First-principles data

At the r2SCAN+rVV10 level, a surface Pd atom (bonded to 9 Pd, and to N and 3 Si of the adsorbate; 0.1 Å below the adsorbate-free surface's top heavy atom) beside reacted trisilylamine (split into H6NSi3 (on Pd) and 3 × H (on Pd)) on pristine Pd(111) (coverage = 0.95/nm2) (remark: other products may be lower) shows a minimum Pd–Pd bond length of 2.68 Å, a longest Pd–Pd bond length of 2.82 Å, a surface–adsorbate Pd–N bond length of 2.30 Å, a d_min(Pd_surf–Si_ads) of 2.64 Å and a d_max(Pd–Si) to the adsorbate of 2.68 Å.